Simulation summary

With rVV10, we obtain for a P-on-Te substitution (P_Te) (site 1 of 2) in W3Se2Te4 [P-6m2] (1 in 16) (remark: doubtful) a net spin magnetisation per cell of 0.108 μB and a largest local magnetic moment (spin contribution) of 0.015 μB.
With r2SCAN+D4, we obtain for a neutral Hg vacancy (V_Hg) in Cd3HgSe4 [Pm] (32-atom cell) (remark: doubtful: the moment doesn't fit the electron count, so bands are partly filled on this k-mesh) a calculated largest spacing between adjacent energy levels near the Fermi level of 0.818 eV and a calculated gap between the highest occupied and lowest unoccupied levels of 0.000 eV.
Calculations on neutral Hg on the Ba site (Hg_Ba) (7-fold site) in Ba2HgSb2 [Cmc2_1] (30-atom cell) with r2SCANh yield a calculated largest spacing between adjacent energy levels near the Fermi level of 0.635 eV and a calculated gap between the highest occupied and lowest unoccupied levels of 0.635 eV.
Calculations on NiB4 (11-20) [R-3m] (7.2 Å film) with DFT (r2SCAN) yield a specific surface energy of 2.3 J m-2.
Calculations on HfIrCoIn [F-43m] with SevenNet-l3i5 (machine-learned potential) yield a lowest optical phonon frequency at Γ (imaginary shown as negative) of 55.74 cm^-1.
With vdW-DF3-opt2, we obtain for Ti17Sn [Cmme] (far pair) a DOS near E_F (about ±0.4 eV) of 1.187 states/eV per atom.
With hybrid DFT (HSE06), we obtain for the (010) surface of MgSn5Te6 [C2/m] (19.8 Å film) an E_vac − E_CBM of 4.1 eV.
With HLE17, we obtain for a neutral Te vacancy (V_Te) (next to 1 Mn and 2 Ti) in a sheet of Ti2MnTe6 (27-atom cell) (remark: doubtful) an E_vac − E_F of 5.9 eV.
With hybrid DFT (HSE06), we obtain for WCuAl (0001) [P3_112] (6.4 Å film) an E_vac − E_F of 4.6 eV.
With optPBE-vdW, we obtain for a Hf-on-Nb substitution (Hf_Nb) in TiNbAl2 [P4/mmm] (1 in 8) a DOS near E_F (about ±0.4 eV) of 0.659 states/eV per atom.
With DFT (r2SCAN), we obtain for CoPt3 (100) [I4/mmm] (3.8 Å film) a largest local magnetic moment (spin contribution) of 2.433 μB.
Calculations on ScPd5Ag2 (100) [I4/mmm] (8.0 Å film) with WC yield a calculated E_g of 0.0 eV.
Calculations on WNi2Cu [P4/mmm] with DFT (PBEsol) yield a calculated E_g of 0.0 eV.
Calculations on YPtSi [Pnma] with DFT (r2SCAN) yield an a of 7.022 Å, a b-axis length of 4.275 Å and a c-axis lattice parameter of 7.443 Å.
With r2SCAN+D3(BJ)-ATM, we obtain for GaAl4NAs4 [Cm] (remark: doubtful) an ε_s of 13.
Calculations on Co3PdNi4 [R3m] with DFT (PBEsol) yield an a of 2.508 Å and a c-axis lattice parameter of 48.64 Å.
Calculations on Fe substituting for Ge in stannite Cu2HgGeS4 [I-42m] (1 in 4) with DFT (r2SCAN) yield a net spin magnetisation per cell of 4.001 μB and a largest local magnetic moment (spin contribution) of 3.497 μB.
Calculations on MnHfF6 (10-10) [R-3] (8.3 Å film) with DFT (r2SCAN) yield an E_vac − E_CBM of 3.3 eV.
With hybrid DFT (HSE06), we obtain for a N-on-O substitution (N_O) in Mg2HfO4 [Fd-3m] (3.12% N) a net spin magnetisation per cell of 1 μB and a largest local magnetic moment (spin contribution) of 0.634 μB.
With r2SCAN+D3(BJ), we obtain for a Cu-on-Si substitution (Cu_Si) in yttrium disilicide [P6/mmm] (1 in 16) a ΔE_sub of -1.6 eV.
With hybrid DFT (HSE06), we obtain for a P-on-S substitution (P_S) in GdTlS2 [R-3m] (12.5% P) a calculated largest spacing between adjacent energy levels near the Fermi level of 1.167 eV and a calculated gap between the highest occupied and lowest unoccupied levels of 0.000 eV.
With DFT (r2SCAN), we obtain for a neutral Li interstitial defect (Li_i) in Sc2FeS4 [I4_1/amd] (28-atom cell) a DOS near E_F (about ±0.4 eV) of 0.206 states/eV per atom, a spin polarization P close to the Fermi level of -95.60 %, a net spin magnetisation per cell of 15 μB and a largest local magnetic moment (spin contribution) of 3.353 μB.
Calculations on a Sn-on-Al substitution (Sn_Al) (site 6 of 6) in GaAl6P2As5 [R3m] (1 in 18) with mBEEF (remark: doubtful) yield a net spin magnetisation per cell of 0.250 μB and a largest local magnetic moment (spin contribution) of 0.051 μB.
Calculations on a Bi-on-Sn substitution (Bi_Sn) in černýite (CCdTS) (1 in 4) with DFT (PBEsol) yield a calculated largest spacing between adjacent energy levels near the Fermi level of 0.208 eV and a calculated gap between the highest occupied and lowest unoccupied levels of 0.000 eV. Experiment gives undoped Cu2CdSnS4 (stannite, I-42m) a band gap of 1.24 eV (300 K, direct, average or recommended value).